Calculated properties

Crystal  Symmetry  Case  Method  Remark  Result
In$_{3}$S$_{4}$  I4$_{1}$/amd  vanadium atom occupying an In lattice site (6-fold site), 1 in 12  DFT (r2SCAN)  -  density of states within about 0.4 eV of the Fermi level 0.305 states/eV per atom; spin polarisation near the Fermi level -8.81 %; net spin moment of the cell 2.506 μB; largest spin moment on one atom 2.290 μB
Al$_{2}$CrCu  P4/mmm  Ti$_{Cr}$ center, 1 in 8  DFT (r2SCAN)  -  density of states within about 0.4 eV of the Fermi level 0.466 states/eV per atom; spin polarisation near the Fermi level 3.13 %; net spin moment of the cell 17.85 μB; largest spin moment on one atom 2.876 μB
RhPd7  Fm-3m  -  hybrid DFT (HSE06)  -  density of states within about 0.4 eV of the Fermi level 1.200 states/eV per atom
FeInIrTi  F-43m  Pt$_{Ir}$ center, 1 in 8  optB86b-vdW  -  density of states within about 0.4 eV of the Fermi level 0.466 states/eV per atom; spin polarisation near the Fermi level 6.21 %; net spin moment of the cell 0.161 μB; largest spin moment on one atom 0.750 μB
CoNi$_{3}$Si$_{4}$Ti$_{4}$  Pm  -  DFT (r2SCAN)  -  density of states within about 0.4 eV of the Fermi level 0.608 states/eV per atom; energy of mixing from TiCoSi and TiNiSi in the Pnma structure 4.930 meV/atom
GeScZn$_{2}$  P4/mmm  Si$_{Ge}$ center, 1 in 8  DFT-PBEsol  -  density of states within about 0.4 eV of the Fermi level 0.299 states/eV per atom
Ca2 Ge1 Si1 Zn2  P-6m2  -  DFT (r2SCAN)  doubtful: the average over energy may be far from the value at the Fermi level itself, and can even change the other way  density of states within about 0.4 eV of the Fermi level 0.241 states/eV per atom
P$_{4}$S$_{3}$Sc$_{8}$Se  Fmm2  -  hybrid DFT (HSE06)  -  density of states within about 0.4 eV of the Fermi level 0.289 states/eV per atom; energy of mixing from Sc2PSe and Sc2PS in the Pmmn structure 3.366 meV/atom
Ba2SrMgO  P4/mmm  -  DFT-PBEsol  -  density of states within about 0.4 eV of the Fermi level 0.795 states/eV per atom
CV2  P-3m1  Ge substituting for C, 1 in 9  r2SCAN+rVV10  -  density of states within about 0.4 eV of the Fermi level 0.607 states/eV per atom
CoMoP  Pnma  V$_{Co}^{0}$ center, 24-atom cell  DFT (r2SCAN)  -  density of states within about 0.4 eV of the Fermi level 0.699 states/eV per atom
B$_{6}$Co$_{21}$Mn$_{2}$  Fm-3m  Al$_{B}$ center, 1 in 6  DFT (r2SCAN)  -  density of states within about 0.4 eV of the Fermi level 0.890 states/eV per atom; spin polarisation near the Fermi level -54.18 %; net spin moment of the cell 37.4 μB; largest spin moment on one atom 3.560 μB